Simulation summary

[r2SCAN on r2SCAN+rVV10 geometries] Ir(111), with a quarter layer of O in fcc hollows (2×2), N atom (in C6H19N3Si; bonded to H, 2 C and Si) of reacted SiH(NMe2)3 (rearranged), coverage 0.98 per nm² (remark: other products may be lower; the hole is probably overscreened in this small cell): final-state Bader charge of N, including the core-hole charge = -1.31 e, Bader electrons gained by the adsorbate upon core-hole creation (overestimates the charge transfer) = 0.49
[HSE06 hybrid DFT] substitutional Si at the C site near the interface between SiO2 and the polar faces of 4H-SiC, site bound to 4 Si in 4H-SiC, 3.8 Å from interface 1, where its (0001) silicon face meets SiO2 (remark: one site in one model; one charge is only metastable; this method missed its lab check): optical charge-transition level from charge +2 to +1, relative to the 4H-SiC VBM = 0.07 eV, E(q = +1, geometry of q = +2) − E(q = +1, relaxed geometry) = 0.36 eV, mass-weighted atomic displacement on charge capture or emission, ΔQ (+2/+1) = 0.9 amu^½ Å
[rev-vdW-DF2] WO2F2/W(110): ΔZPE of adsorption = -0.01 eV, q_Bader(ads) = -1.87 e, ΔΦ upon adsorption (1 adsorbate per 1.14 nm²) = 0.45 eV, top harmonic vibrational frequency of the adsorbed species = 634 1/cm
[r2SCAN+rVV10//rev-vdW-DF2] Al(C2H5)Cl(ads) → AlCl(ads) + C2H5(ads) on mixed-terminated (Al/Rh) RhAl(110) (remark: this method puts whole depositions too far uphill): reaction energy E_rxn, non-interacting separate adsorbates = 0.07 eV